Task: estimate the HSE result for Cu on In's site in bixbyite In2O3 [Ia-3] (charge -1, spin 1/2, on the In site with 6 O at a mean 2.19 Å, about C2 symmetry, nucleus: In with 6 O at 2.13 to 2.23 Å, 3.72 Å from the atom with the most spin, mean of 2 alike) (remark: the isotropic part lacks core polarization).
Answer: principal ¹¹⁵In hyperfine value (smallest in size) -1.57 MHz, principal ¹¹⁵In hyperfine value (middle in size) -4.90 MHz and principal ¹¹⁵In hyperfine value (largest in size) -4.96 MHz

Task: estimate the HSE result for Sn on Ga's site next to interstitial O in InGaZnO4 [P2/m] (Ga and Zn ordered in rows, charge 0, spin 1/2, about C1 symmetry, nucleus: In with 7 O at 2.17 to 2.38 Å, 2.38 Å from the atom with the most spin) (remark: this charge is never the stable one; the isotropic part lacks core polarization).
Answer: principal ¹¹⁵In hyperfine value (smallest in size) -82.6 MHz, principal ¹¹⁵In hyperfine value (middle in size) -84.5 MHz and principal ¹¹⁵In hyperfine value (largest in size) -89.3 MHz